Computed values

[DD-r2SCAN] diamond cubic Si, pair made of an interstitial C atom and an interstitial F atom (C_i–F_i), net spin moment: 1 μB for charge 0, 0 μB for charge -1 (remark: from an extrapolated curve; such barriers missed their lab check, and real ones can be far lower): classical capture barrier from the configuration-coordinate curves (hole capture at charge -1) = 1.51 eV
[DD-r2SCAN] α-Al2O3 in R-3c, Ge on Al's site, net spin 1 μB at charge 0 and 0 μB at charge -1 (remark: one charge is never the lowest (negative U); such barriers missed their lab check, and real ones can be far lower): classical capture barrier from the configuration-coordinate curves (electron capture at charge 0) = 0.44 eV, Marcus capture barrier (electron capture at charge 0) = 0.47 eV
[HISS] rutile O2Sn, N substituting for O (N_O), net spin moment: 2 μB for charge +1, 1 μB for charge 0 (remark: one charge is never the lowest (negative U); such barriers missed their lab check, and real ones can be far lower): classical capture barrier from the configuration-coordinate curves (electron capture at charge +1) = 0.29 eV, Marcus capture barrier (electron capture at charge +1) = 0.51 eV, classical capture barrier from the configuration-coordinate curves (hole capture at charge 0) = 0.02 eV, Marcus capture barrier (hole capture at charge 0) = 0.04 eV
[HISS] wurtzite GaN in P63mc, pair made of B substituting for Ga and Li substituting for Ga (B_Ga–Li_Ga), net magnetization 1 μB (q = +1), 0 μB (q = 0), metastable geometry for q = +1 (remark: the same atoms are lower as another defect; such barriers missed their lab check, and real ones can be far lower): classical capture barrier from the configuration-coordinate curves (electron capture at charge +1) = 1.63 eV, Marcus capture barrier (electron capture at charge +1) = 1.86 eV, classical capture barrier from the configuration-coordinate curves (hole capture at charge 0) = 0.00 eV, Marcus capture barrier (hole capture at charge 0) = 0.01 eV
[HISS] bixbyite In2O3, pair made of Ga substituting for In and an In monovacancy (Ga_In–V_In), 6-fold O-coordinated In site (mean distance 2.19 Å) and 6-fold O-coordinated In site (mean distance 2.19 Å), total magnetic moment 1 μB for q = -2 and 0 μB for q = -3, metastable configuration for q = -3 (remark: one charge is never the lowest (negative U); the host also self-traps holes; from an extrapolated curve; such barriers missed their lab check, and real ones can be far lower): classical capture barrier from the configuration-coordinate curves (hole capture at charge -3) = 0.32 eV
[DD-r2SCAN] monoclinic HfO2, pair made of Sc substituting for Hf and an interstitial Cu atom (Sc_Hf–Cu_i), net magnetization 0 μB (q = 0), 1 μB (q = -1), metastable geometry for q = 0 (remark: one charge is never the lowest (negative U); from an extrapolated curve; such barriers missed their lab check, and real ones can be far lower): classical capture barrier from the configuration-coordinate curves (electron capture at charge 0) = 0.01 eV, Marcus capture barrier (electron capture at charge 0) = 0.02 eV
[hybrid DFT (HSE06)] 4H-SiC in P63mc, Mg on Si's site next to interstitial C, on the quasi-cubic site of Si, net spin 1 μB at charge +1 and 0 μB at charge 0, in a metastable form at charge 0 (remark: it has rearranged away from the named sites; such barriers missed their lab check, and real ones can be far lower): classical capture barrier from the configuration-coordinate curves (electron capture at charge +1) = 1.74 eV, Marcus capture barrier (electron capture at charge +1) = 0.59 eV, Marcus capture barrier (hole capture at charge 0) = 0.08 eV
[hybrid DFT (HSE06)] beta-N4Si3 in P63/m, pair made of C substituting for Si and Ge substituting for Si (C_Si–Ge_Si), net magnetization 0 μB (q = 0), 1 μB (q = -1), metastable geometry for q = 0 (remark: from an extrapolated curve; such barriers missed their lab check, and real ones can be far lower): classical capture barrier from the configuration-coordinate curves (electron capture at charge 0) = 0.05 eV, Marcus capture barrier (electron capture at charge 0) = 0.00 eV, Marcus capture barrier (hole capture at charge -1) = 0.72 eV
[HISS] rutile TiO2 in P42/mnm, Mo on Ti's site, net spin 0 μB at charge +2 and 1 μB at charge +1 (remark: depends on the cell's size; from an extrapolated curve; such barriers missed their lab check, and real ones can be far lower): classical capture barrier from the configuration-coordinate curves (electron capture at charge +2) = 0.06 eV
[DFT (r2SCAN)] monoclinic Ga2O3, pair made of C substituting for O and an O monovacancy (C_O–V_O), 3-fold Ga-coordinated O site (mean distance 1.91 Å) and 4-fold Ga-coordinated O site (mean distance 2.01 Å), total magnetic moment 1 μB for q = +1 and 0 μB for q = 0, metastable configuration for q = 0 (remark: one charge is never the lowest (negative U); a lower electronic state was found; such barriers missed their lab check, and real ones can be far lower): classical capture barrier from the configuration-coordinate curves (electron capture at charge +1) = 0.24 eV, Marcus capture barrier (electron capture at charge +1) = 0.24 eV
[HISS] HfO4Zr in Pc, pair made of an O monovacancy and an interstitial H atom (V_O–H_i), O position, neighbour shell 2 Hf + 1 Zr averaging 2.11 Å, spin moment 1 μB at q = +2, 0 μB at q = +1, metastable at q = +1 (remark: one charge is never the lowest (negative U); the pair isn't bound at some charges; such barriers missed their lab check, and real ones can be far lower): classical capture barrier from the configuration-coordinate curves (electron capture at charge +2) = 0.21 eV, Marcus capture barrier (electron capture at charge +2) = 0.14 eV
[DFT (r2SCAN)] low quartz (O2Si), pair made of C substituting for O and an interstitial Cu atom (C_O–Cu_i), net magnetization 1 μB (q = 0), 0 μB (q = -1), metastable geometry for q = -1 (remark: such barriers missed their lab check, and real ones can be far lower): classical capture barrier from the configuration-coordinate curves (electron capture at charge 0) = 0.23 eV, Marcus capture barrier (electron capture at charge 0) = 0.19 eV